First-principles data

Q: What does B2GP-PLYP-D3(BJ)//ωB97X-D3(BJ) give for the gas-phase DEA channel TeCl(SH) + e⁻ → TeCl⁻ + SH (remark: not checked against measurements)?
A: The thermochemical threshold E_th(0 K) is -0.09 eV.